PET-OMat-S (machine-learned potential) run on Al5 As5 Ga3 N3 (space group Cm), +0.5% biaxial strain in the (100) plane finished: strain energy per atom = 0.413 meV/atom, half-trace of the in-plane stress tensor (compression negative) = 0.683 GPa
GGA-PBEsol run on Li1 Mg1 Pt4 (space group P-6), +3.6% biaxial strain in the (0001) plane, other dimensions held finished: electronic density of states near the Fermi level (within about 0.2 eV) = 0.551 states/eV per atom, strain energy per atom = 46.56 meV/atom, half-trace of the in-plane stress tensor (compression negative) = 12.70 GPa